DFT results

Crystal	Space group	Theory	Shear modulus G [GPa]	Tensile modulus [GPa]	Poisson's ratio (μ)	D_calc [g/cm³]	B [GPa]	Universal anisotropy index A^U
orthorhombic ZrGeSe3S	Cmc2_1	r2SCAN+rVV10	21.3	52.1	0.22	4.99	27.3	1.6